First-principles data

An O atom (bonded to 3 In and 1 Ga; 3.41 Å from the defect) at an O vacancy holding one H (charge -1; as H on metal; the missing O was bonded to 3 In and 1 Zn; nearest metals Ga at 1.6 Å, In at 1.7 Å, In at 2.4 Å, Zn at 3.0 Å and In at 3.6 Å) in amorphous mixed oxide of indium, gallium and zinc in the atomic proportions 2:1:1 was studied in LAK on r²SCAN geometries (remark: such values missed their lab check; a learned potential made the glass; metals trap two of the electrons, and in HSE06 such forms are almost never as stable as charge +1), where its quadrupole coupling C_Q of ¹⁷O equals 1.71 MHz.
an isolated pair of neutral Cu and Ir atoms (lowest electronic state found, relative to the separate atoms) was studied in scalar-relativistic Hartree-Fock (remark: not checked against measurements), where its interaction energy (0.8 Å apart) equals 435.3 eV and its interaction energy (0.9 Å apart) equals 259.1 eV.
Within DFT-HSE06, interstitial H near the interface of SiO2 on Si(111) (2.5 Å into the Si from interface 2, bonded to 2 Si at charge +1, bonded to 1 Si at charge -1) (remark: one site in one model; this method missed its lab check) is found to have an effective correlation energy U (charge 0) of -0.32 eV.
Within r²SCAN-D4/SMD//B3LYP-D4, the reaction of liquid water with Si(GeH3)F2-H (a cluster model of SiGe) that breaks the Si-H bond (associative pathway in pure water, 3 extra explicit H2O) (remark: this method missed its lab check; the change with temperature is unreliable) is found to have a log10 of the Eyring rate per bond in s⁻¹ (80 °C, in pure water) of 5.5 and a log10 of the Eyring rate per bond in s⁻¹ (160 °C, in pure water) of 5.4.